Formula & Space group & Theory & Volume [A^3/atom] \\
\hline
La2NiN2 & I4/mmm & r2SCAN meta-GGA & 17.0 \\
Mn2WBr7 & C2/m & r2SCAN+U+rVV10 & 28.6 \\
Bi2C40(CO3)3 & R3 & r2SCAN+rVV10 & 9.7 \\
CaIr3In4 & P4/mmm & r2SCAN meta-GGA & 21.6 \\
(H3O)AlF4 & C2/m & r2SCAN+rVV10 & 9.3 \\
CsFeO2 & P41212 & r2SCAN meta-GGA & 18.6 \\
Tl2Mg(CO3)2 & R-3 & r2SCAN+rVV10 & 14.3 \\
LuScAs2 & P-4m2 & r2SCAN meta-GGA & 29.8 \\